CaMg2Cu9 (P63/mmc)
functional: r²SCAN
interband ε2 (0.5 eV): 133
interband ε2 (0.75 eV): 86
interband ε2 (1 eV): 36
interband ε2 (1.25 eV): 17
interband ε2 (1.5 eV): 11
interband ε2 (2 eV): 8.4

Ag2Au4Zn9 (P-3m1)
functional: r²SCAN
interband ε2 (3 eV): 11
interband ε2 (5 eV): 3.0

TbCd$_{2}$ (P6/mmm, hexagonal)
functional: r²SCAN
interband ε2 (3 eV): 11
interband ε2 (5 eV): 7.8

CaYNi8C2 (P6/mmm)
functional: r²SCAN
interband ε2 (0.5 eV): 46
interband ε2 (0.75 eV): 51
interband ε2 (1 eV): 37
interband ε2 (1.25 eV): 28
interband ε2 (1.5 eV): 22
interband ε2 (2 eV): 21

Ca$_{8}$Mg$_{2}$Zn (C2/m, monoclinic)
functional: r²SCAN
interband ε2 (0.5 eV): 79
interband ε2 (0.75 eV): 36
interband ε2 (1 eV): 23
interband ε2 (1.25 eV): 15
interband ε2 (1.5 eV): 8.6
interband ε2 (2 eV): 5.1

YbZn$_{2}$ (Imma, orthorhombic)
functional: r²SCAN
interband ε2 (3 eV): 7.2
interband ε2 (5 eV): 5.5

Ru$_{4}$Al$_{13}$ (C2/m, monoclinic)
functional: r²SCAN
interband ε2 (0.5 eV): 31
interband ε2 (0.75 eV): 16
interband ε2 (1 eV): 10
interband ε2 (1.25 eV): 9.8
interband ε2 (1.5 eV): 9.7
interband ε2 (2 eV): 11

DyNiSn (P-62m)
functional: r²SCAN
interband ε2 (0.5 eV): 13
interband ε2 (0.75 eV): 9.2
interband ε2 (1 eV): 23
interband ε2 (1.25 eV): 41
interband ε2 (1.5 eV): 34
interband ε2 (2 eV): 22